Simulation summary

When Al-site Sn (SnAl) (site 2 of 2) in D022 niobium trialuminide (on 1 of 27 sublattice sites) is calculated with MS-B86bl (remark: doubtful: it includes the strain energy of another functional's geometry), the substitution energy is 0.84 eV.

We ran DFT (r2SCAN) on W-site Re (ReW) in ReO3-type tungsten(VI) oxide (dopant: Re, 11.1%) and found that its lattice constant a is 3.795 Å, its mean distance from the doped site to its 6 nearest neighbours is 1.871 Å and its change in volume per atom is -0.135 %.